DFT results

## CrS2 (P-3m1)
hybrid DFT (HSE06) results
theoretical Eg: 0.0 eV

## cubic K2SrOsO6 (No. 225)
vdW-DF3-opt2 results
average volume per atom: 16 Å³ per atom

## tetragonal ThSiSe (No. 139), [110]–[001] shear strain: +4.5%
DFT (r2SCAN) results
theoretical Eg: 0.0 eV

## NiPtSn2 (P-3m1)
DFT (r2SCAN) results
crystal density: 10.95 g/cm^3
⟨dNN⟩: 2.628 Å
cell length a: 4.048 Å
unit-cell edge length c: 5.247 Å
average distance from the Sn site to its 6 nearest neighbors: 2.682 Å

## orthorhombic GaAl3As3Sb (No. 25)
PBEsol+D3(BJ) results
theoretical Eg: 0.8 eV

## orthorhombic ScInAuAl (No. 47)
hybrid DFT (HSE06) results
remark: without LO-TO splitting
highest phonon wavenumber at q = 0 (without LO–TO splitting): 283 cm-1

## hexagonal VRuNi (No. 187)
DFT (r2SCAN) results
average volume per atom: 12 Å³ per atom

## V2Zn5In (C222)
DFT-LDA results
DOS within ~0.2 eV of EF: 0.885 states/eV per atom
DOS spin polarization near EF: -4.58 %
largest local spin magnetic moment μ_spin: 1.720 Bohr magnetons

## monoclinic ordered Sn0.25Si0.75O2 (No. 12)
DFT (PBEsol) results
remark: without LO-TO splitting
highest phonon wavenumber at q = 0 (without LO–TO splitting): 869 cm-1

## AgInCl4 (I-4), at 3 GPa
DD-r2SCANH results
theoretical direct gap Eg,dir: 5.131 eV

## tetragonal In4NPSb2 (No. 82)
DFT (r2SCAN) results
ΔHf: -0.1 eV per atom

## orthorhombic HfRhNiCu (No. 47)
DFT-LDA results
average volume per atom: 13 Å³ per atom